Calculated properties

When TaSi (P63/mmc) (at 4.5 GPa) is calculated with DFT-PBE, the mean atomic volume is 20.2 Å³ per atom.